First-principles data

GGA-PBEsol gives cubic CoTi (Pm-3m, cubic) (remark: doubtful) an atomic volume of 13 Å3/atom.
MS2 predicts that a N(O) center (next to 1 Cu and 1 La) in tetragonal SrLaCuO₄ (I4mm, tetragonal) (x_N = 25%) has a density of electronic states g(E) within roughly 0.4 eV on either side of the Fermi level of 0.350 states/eV per atom.
HSE predicts that a Cd(In) center in tetragonal InGa₂AsSb₂ (I-4m2, tetragonal) (1 out of 5) has a largest single-site spin moment (m_max) of 0.051 μB.
SCAN gives the (100) face of tetragonal GaPO₄ (gallium phosphate) (I-4, tetragonal) (9.9 Å thick film) (remark: doubtful: it includes the strain energy of another functional's geometry) a surface energy σ of 1.0 J m⁻².